Calculations on a (11$\bar{2}$0) slab of rhombohedral K$_{4}$BeP$_{2}$ in R$\bar{3}$m, No. 166 (thickness t = 13.8 Å) with DFT (r2SCAN) yield an E$_{surf}$ of 0.37 J m⁻².